Calculated properties

Mn4N [Pm-3m] by mTASK => net magnetization 2.5 Bohr magnetons per atom; vs experiment: saturation moment per atom 0.192 μB (0 K)
Ge7S2SeTe4 [R3m], +0.8% biaxial strain in the (0001) plane by DFT-PBEsol => mean atomic volume 24 Å^3/atom
ZrTiTa12W2 [Fm-3], +3% strain applied along the [110] axis by DFT-r2SCAN => mean atomic volume 18 Å^3/atom
LaCo2B2 [I4/mmm], +3% strain applied along the [001] axis by DFT-PBEsol => mean atomic volume 13 Å^3/atom
Ga4C3 [R-3m] by DFT-r2SCAN => computed direct band gap 1.440 eV
WMo5N3 [P3m1] by PET-MAD-S 1.6 (machine-learned potential) => VRH shear modulus G 96.53 GPa, Hill Young's modulus EH 257.3 GPa, elastic modulus C11 379.1 GPa, elastic modulus C12 193.6 GPa, elastic modulus C13 182.8 GPa, elastic modulus C33 436.8 GPa
Li2NiO2 [P-3m1], spins up-up-down by r2SCAN50 => computed band-gap energy 9.5 eV
In2CS [I-42d], +4.5% strain applied along the [110] axis by TASK => energy at which optical absorption first reaches 10 per micrometre 2.972 eV, reflectance at 589 nm 22.60 %, refractive index at 589 nm 2.793, extinction coefficient at 589 nm 0.214, refractive index at 193 nm 2.190, extinction coefficient at 193 nm 2.025
FeCo6Ga3 [P21/m], -1.5% strain applied along the [100] axis by MACE-MPA-0 (machine-learned potential) => mean atomic volume 12 Å^3/atom
ZrTa3C4 [C2/m], -1.6% strain applied along the [100] axis by PET-OMAD-S (machine-learned potential) => mean atomic volume 11 Å^3/atom
Hf2Zr2C3O [R-3m], external pressure of 15 GPa by DFT-PBEsol => density of states within about 0.2 eV of the Fermi energy 0.281 states/eV per atom
diiron trisulfide (Fe2S3) [P21/m] by DFT-HSE06 (remark: doubtful: it relaxed to a cell whose proportions differ from the given one's by over 8%) => computed band-gap energy 0.3 eV